With harmonic transition-state theory on optB88-vdW//rev-vdW-DF2, we obtain for Mo(111): cyclo[C(CH2CH3)CH2CH2CH2CHCH]* → cyclo[C(CH2CH3)CH2CH2CHCHCH]* + H* (remark: the same calculation in rev-vdW-DF2 missed its lab check on barriers) a log10 of the forward rate constant in s⁻¹ at 200 °C of 11.1, a log10 of the forward rate constant in s⁻¹ at 300 °C of 11.4, a log10 of the forward rate constant in s⁻¹ at 400 °C of 11.7 and a log10 of the backward rate constant in site⁻¹ s⁻¹ at 300 °C and unit coverages of 6.0.
Calculations on the reaction Zr* + 4 F* + 3 HBr(g) → Zr vacancy + ZrFBr3(g) + 3 HF(g) at a top Zr atom (originally bonded to 6 F) on (100)-oriented β-ZrF4 surface (1.54 nm^2 surface supercell) with rev-vdW-DF2//r2SCAN+rVV10 (remark: r2SCAN+rVV10 missed its lab check on which materials etch) yield an energy change of the overall reaction per etched atom of 3.22 eV.
With PBE0-D3(BJ)/SMD//B3LYP-D4, we obtain for aqueous-phase Si–Ge bond scission in the SiGe model cluster SiH2(GeH3)-GeH3 by H2O with the assistance of ethylenediamine (EDA) (explicit solvation by 3 further H2O, 1 mol dm⁻³ etchant, by an associative mechanism) (remark: this method missed its lab check; the change with temperature is unreliable; ωB97M-V's barriers for Ge and SiGe are far above those from measured etch rates) a log10 of the reaction rate per bond in 1/s from the Eyring equation at 80 °C with 1 M etchant of 1.3.
Calculations on a two-atom system of uncharged Br and Y in free space (lowest-energy electronic solution found, vs. two non-interacting atoms) with scalar-relativistic CCSD(T) (remark: not checked against measurements) yield an interatomic potential at 0.8 Å of 417.5 eV, an interatomic potential at 0.9 Å of 273.0 eV, an interatomic potential at 1 Å of 182.8 eV, an interatomic potential at 1.1 Å of 123.5 eV, an interatomic potential at 1.3 Å of 57.58 eV and an interatomic potential at 1.4 Å of 38.59 eV.
With r2SCAN + Landauer transport, we obtain for Co at the (10-13)[1-210] symmetric tilt grain boundary in hcp Ru (substituting for Ru, 4.5 solute atoms per nm²) (remark: this method missed its lab check on pure metals' clean boundaries; the functionals differ widely on the added resistance; what a magnetic solute adds depends strongly on the functional; the functionals differ on the solute's moment; may not be converged) a spin-up specific resistance of 0.919 fΩ m² and a spin-down resistance-area product of 0.681 fΩ m².
Calculations on an O atom (bonded to 1 H at 0.98 Å and 2 Al at 1.78 to 1.87 Å; bonded to the added H; 2.4 Å into the amorphous Al2O3 from the interface) at an O vacancy with added 2 H (charge +4; 1.1 Å into the amorphous Al2O3 from the interface) in a stack of Al2O3 on InGa3Zn2O8 (both amorphous) with r2SCAN ΔSCF on HSE06 geometries (remark: atoms' shifts narrowly missed their lab check; one small model of the interface; includes a wider rearrangement of the stack; atoms move off their sites; the passivant doesn't stay bonded at the defect; includes this model's interface dipole) yield a core-level shift (CLS) of O 1s from its mean binding energy inside the pristine (defect-free) amorphous InGa3Zn2O8 of 3.59 eV.
With r2SCAN, we obtain for interstitial C in zinc-blende Si0.5Ge0.5 (F-43m, cubic) (an ordered alloy, charge -1, Cs symmetry, local vibrational mode: the highest of 3) a KE(defect C)/KE(mode) of 0.83, a fraction of the mode's kinetic energy on a Si atom 1.77 Å from the defect's C atom of 0.09, a fraction of the mode's kinetic energy on a Si atom 1.78 Å from the defect's C atom of 0.08 and an angular deviation from ⟨110⟩ of the motion of the carbon atom in the defect of 6 degrees.
Calculations on the reaction MoCl5 → MoCl5* (between the inhibitors) at a full inhibitor layer of ethanol (bound by EtOH → C2H5O* + ½ H2; 6.7 per nm²), less one molecule per cell, on W (110), bare (simulation cell cross-section 1.48 nm²) with rev-vdW-DF2//r2SCAN+rVV10 (remark: not checked against measurements; the inhibitors move aside, over an unknown barrier; the reference layer relaxed to a lower form) yield a reaction energy before product desorption, relative to the separated reactants of -3.55 eV.
With PBEsol on HSE06 geometries, we obtain for the mean line of the regular N atoms inside the GaN in a stack of Si3N4/GaN(1-100) (remark: one small model of the interface) a site-to-site standard deviation of the initial-state N 1s binding energy shift of 0.06 eV.
With rev-vdW-DF2, we obtain for the dissociation of adsorbed CHCHCHCCHO into adsorbed CCHCHCCHO and H on Ir(111) (remark: this method missed its lab check) an activation barrier relative to the adsorbed reactant of 0.63 eV.
With scalar-relativistic r2SCAN, we obtain for a two-atom system of uncharged C and Zr in free space (lowest-energy state found, zero impact parameter, as a function of c.m. collision energy) (remark: not checked against measurements) a distance of closest approach at 1000 eV of 0.3971 Å and a distance of closest approach at 3000 eV of 0.2515 Å.
Calculations on Cl on O's site in amorphous In-Ga oxide (In:Ga = 1:1) (Fermi level at the conduction band minimum, against ½Cl2 and ½O2) with HSE06 (remark: a learned potential made the glass; not checked against measurements) yield a formation energy spread (1σ) over sites at charge +1 of 0.25 eV.